[MACE-MPA-0 (machine-learned potential)] NbSi₄C₂Ge₃ (Imm2): G_VRH = 29.27 GPa, Hill-averaged Young's modulus = 79.23 GPa, ν_VRH = 0.354, polycrystalline P-wave velocity = 5.345 km s⁻¹, transverse elastic wave velocity in the polycrystal = 2.544 km s⁻¹, ΘD (elastic) = 335.2 K
[PET-OMAD-S (machine-learned potential)] Cd₄BeSeTe₄ (I4̄m2): G_VRH = 16.59 GPa, Hill-averaged Young's modulus = 44.38 GPa, elastic tensor component C11 = 70.57 GPa, elastic tensor component C12 = 25.25 GPa, elastic tensor component C13 = 38.84 GPa, elastic tensor component C33 = 62.78 GPa
[SevenNet-l3i5 (machine-learned potential)] Lu₄CS₂ (Cmmm): G_VRH = 35.15 GPa, Hill-averaged Young's modulus = 88.09 GPa, ν_VRH = 0.253, polycrystalline P-wave velocity = 3.513 km s⁻¹, transverse elastic wave velocity in the polycrystal = 2.020 km s⁻¹, ΘD (elastic) = 240.7 K
[PET-MAD-S 1.6 (machine-learned potential)] Zn₄S₂SeTe (P4̄m2): G_VRH = 30.64 GPa, Hill-averaged Young's modulus = 79.14 GPa, elastic tensor component C11 = 112.3 GPa, elastic tensor component C12 = 28.08 GPa, elastic tensor component C13 = 49.97 GPa, elastic tensor component C33 = 88.17 GPa
[PET-OMat-S+D3(BJ) (machine-learned potential)] Cs₄BeAs₂ (R3̄m): G_VRH = 6.56 GPa, Hill-averaged Young's modulus = 16.88 GPa, elastic tensor component C11 = 22.98 GPa, elastic tensor component C12 = 10.60 GPa, elastic tensor component C13 = 5.23 GPa, elastic tensor component C33 = 30.89 GPa
[LDA] ordered GeSe₀.₅Te₀.₅ (R3m): G_VRH = 18.58 GPa, Hill-averaged Young's modulus = 48.88 GPa, elastic tensor component C11 = 85.07 GPa, elastic tensor component C12 = 35.17 GPa, elastic tensor component C13 = 27.01 GPa
[PET-MAD-S 1.6 (machine-learned potential)] Sc₄InAl₃N₈ (R3m): G_VRH = 157.4 GPa, Hill-averaged Young's modulus = 382.0 GPa, elastic tensor component C11 = 443.5 GPa, elastic tensor component C12 = 132.3 GPa, elastic tensor component C13 = 87.42 GPa, elastic tensor component C33 = 499.8 GPa
[PBEsol] CsAuMnTe2 (Cmme) (remark: not the ground state): G_VRH = 7.02 GPa, Hill-averaged Young's modulus = 18.66 GPa, maximum spin magnetic moment on a single atom = 4.322 μ_B, ν_VRH = 0.330, polycrystalline P-wave velocity = 2.072 km s⁻¹, transverse elastic wave velocity in the polycrystal = 1.045 km s⁻¹
[PBEsol] LiAgAl₂Te₂Se₂ (C2): G_VRH = 16.28 GPa, Hill-averaged Young's modulus = 43.43 GPa, maximum zone-centre vibrational frequency of the computational cell = 387.7 1/cm, energy relative to the composition-weighted average of LiAgAl₂Se₄ and LiAgAl₂Te₄ in their I4̄2m forms = 4.874 meV atom⁻¹, ν_VRH = 0.334, polycrystalline P-wave velocity = 3.752 km s⁻¹
[PET-OMat-S (machine-learned potential)] BaRhInSn (R3m): G_VRH = 18.71 GPa, Hill-averaged Young's modulus = 50.03 GPa, elastic tensor component C11 = 87.04 GPa, elastic tensor component C12 = 53.12 GPa, elastic tensor component C13 = 34.01 GPa, elastic tensor component C33 = 61.02 GPa
[PET-OMAD-S+D3(BJ) (machine-learned potential)] Hf₂ZrTiS₄Se₄ (P1): G_VRH = 32.91 GPa, Hill-averaged Young's modulus = 80.03 GPa, maximum zone-centre vibrational frequency of the computational cell = 327.9 1/cm, ν_VRH = 0.216
[PET-MAD-S 1.6 (machine-learned potential)] PtGeS (P2₁3): G_VRH = 76.86 GPa, Hill-averaged Young's modulus = 195.7 GPa, elastic tensor component C11 = 273.9 GPa, elastic tensor component C12 = 78.42 GPa, elastic tensor component C44 = 65.40 GPa, maximum zone-centre vibrational frequency of the computational cell = 332.6 1/cm
[PET-OMAD-S (machine-learned potential)] K₂Ag₂SeTe (P6̄m2): G_VRH = 14.84 GPa, Hill-averaged Young's modulus = 37.51 GPa, elastic tensor component C11 = 77.67 GPa, elastic tensor component C12 = 37.58 GPa, elastic tensor component C13 = 11.99 GPa, elastic tensor component C33 = 21.15 GPa
[PET-OMAD-S (machine-learned potential)] WCu5 (P-62m): G_VRH = 66.12 GPa, Hill-averaged Young's modulus = 176.7 GPa, elastic tensor component C11 = 292.1 GPa, elastic tensor component C12 = 160.8 GPa, elastic tensor component C13 = 103.6 GPa, elastic tensor component C33 = 302.1 GPa
[PET-OMat-S (machine-learned potential)] YAlF6 (Fm-3m): G_VRH = 44.10 GPa, Hill-averaged Young's modulus = 114.2 GPa, elastic tensor component C11 = 240.3 GPa, elastic tensor component C12 = 18.87 GPa, elastic tensor component C44 = 21.13 GPa, ν_VRH = 0.295
[PET-OMAD-S+D3(BJ) (machine-learned potential)] lithium zinc phosphate (LiZnPO₄) (I4̄): G_VRH = 24.70 GPa, Hill-averaged Young's modulus = 66.19 GPa, elastic tensor component C11 = 90.62 GPa, elastic tensor component C12 = 47.75 GPa, elastic tensor component C13 = 64.12 GPa, elastic tensor component C33 = 92.68 GPa
[MACE-MPA-0 (machine-learned potential)] PtCu2Al (P4/mmm): G_VRH = 59.53 GPa, Hill-averaged Young's modulus = 159.8 GPa, elastic tensor component C11 = 205.8 GPa, elastic tensor component C12 = 166.7 GPa, elastic tensor component C13 = 130.8 GPa, elastic tensor component C33 = 246.5 GPa
[PET-OMat-S (machine-learned potential)] Cd2HgMgS4 (R3m): G_VRH = 17.72 GPa, Hill-averaged Young's modulus = 47.81 GPa, elastic tensor component C11 = 82.41 GPa, elastic tensor component C12 = 41.22 GPa, elastic tensor component C13 = 35.49 GPa, elastic tensor component C33 = 86.01 GPa
[CHGNet 0.3.0 (machine-learned potential)] SbScO₃ (R3m): G_VRH = 9.41 GPa, Hill-averaged Young's modulus = 26.09 GPa, maximum zone-centre vibrational frequency of the computational cell = 571.9 1/cm, ν_VRH = 0.386, polycrystalline P-wave velocity = 3.324 km s⁻¹, transverse elastic wave velocity in the polycrystal = 1.433 km s⁻¹
[LDA] GaB₃As₂PSb (Cm): G_VRH = 87.50 GPa, Hill-averaged Young's modulus = 209.1 GPa, ν_VRH = 0.195, estimated Vickers hardness (empirical correlation) = 13.21 GPa, polycrystalline P-wave velocity = 6.596 km s⁻¹
[PET-OMat-S (machine-learned potential)] In₃GaAs₂Sb₂ (C2/m): G_VRH = 18.32 GPa, Hill-averaged Young's modulus = 49.01 GPa, ν_VRH = 0.338, polycrystalline P-wave velocity = 3.344 km s⁻¹, transverse elastic wave velocity in the polycrystal = 1.655 km s⁻¹, ΘD (elastic) = 189.0 K
[PET-MAD-S 1.6 (machine-learned potential)] HfTi₂In (P4/mmm): G_VRH = 45.72 GPa, Hill-averaged Young's modulus = 118.7 GPa, elastic tensor component C11 = 138.3 GPa, elastic tensor component C12 = 89.53 GPa, elastic tensor component C13 = 75.81 GPa, elastic tensor component C33 = 127.0 GPa
[PBEsol] magnesium telluride (MgTe) (Pmmn): G_VRH = 7.80 GPa, Hill-averaged Young's modulus = 20.93 GPa, ν_VRH = 0.341, polycrystalline P-wave velocity = 3.032 km s⁻¹, transverse elastic wave velocity in the polycrystal = 1.489 km s⁻¹
[SevenNet-l3i5 (machine-learned potential)] La2PTe (R-3m): G_VRH = 29.77 GPa, Hill-averaged Young's modulus = 76.63 GPa, elastic tensor component C11 = 97.05 GPa, elastic tensor component C12 = 34.67 GPa, elastic tensor component C13 = 46.84 GPa, elastic tensor component C33 = 89.05 GPa
[MACE-MPA-0 (machine-learned potential)] AcHgO₆I (P312): G_VRH = 32.64 GPa, Hill-averaged Young's modulus = 88.14 GPa, elastic tensor component C11 = 163.7 GPa, elastic tensor component C12 = 104.2 GPa, elastic tensor component C13 = 70.29 GPa, elastic tensor component C33 = 107.4 GPa
[PET-OMat-S (machine-learned potential)] TaZr₂Ge₆ (C222): G_VRH = 80.66 GPa, Hill-averaged Young's modulus = 198.2 GPa, ν_VRH = 0.229, polycrystalline P-wave velocity = 5.246 km s⁻¹, transverse elastic wave velocity in the polycrystal = 3.111 km s⁻¹, ΘD (elastic) = 393.6 K
[PET-OMat-S (machine-learned potential)] NiCo₂Ge₂ (P3m1): G_VRH = 60.02 GPa, Hill-averaged Young's modulus = 160.7 GPa, elastic tensor component C11 = 260.1 GPa, elastic tensor component C12 = 155.2 GPa, elastic tensor component C13 = 88.53 GPa, elastic tensor component C33 = 314.0 GPa
[SevenNet-l3i5 (machine-learned potential)] SrScZn₂Ga₂ (P3̄m1): G_VRH = 23.43 GPa, Hill-averaged Young's modulus = 61.70 GPa, elastic tensor component C11 = 107.7 GPa, elastic tensor component C12 = 52.96 GPa, elastic tensor component C13 = 36.18 GPa, elastic tensor component C33 = 64.33 GPa
[PBEsol] LiNbO3-type magnesium metastannate: G_VRH = 90.56 GPa, Hill-averaged Young's modulus = 229.6 GPa, elastic tensor component C11 = 293.8 GPa, elastic tensor component C12 = 116.0 GPa, elastic tensor component C13 = 101.3 GPa
[PET-OMat-S (machine-learned potential)] Al₅P₂As₂Bi (R3m): G_VRH = 34.28 GPa, Hill-averaged Young's modulus = 87.10 GPa, elastic tensor component C11 = 109.4 GPa, elastic tensor component C12 = 40.02 GPa, elastic tensor component C13 = 35.62 GPa, elastic tensor component C33 = 128.2 GPa
[PBEsol] cubic inverse perovskite Sr₃SiO: G_VRH = 41.32 GPa, Hill-averaged Young's modulus = 98.20 GPa, elastic tensor component C11 = 111.4 GPa, elastic tensor component C12 = 23.04 GPa, elastic tensor component C44 = 39.51 GPa, maximum zone-centre vibrational frequency of the computational cell = 362.9 1/cm
[rVV10] MgV2Cl6 (C2/m) (remark: not the ground state): G_VRH = 14.76 GPa, Hill-averaged Young's modulus = 37.57 GPa, maximum spin magnetic moment on a single atom = 2.581 μ_B, ν_VRH = 0.273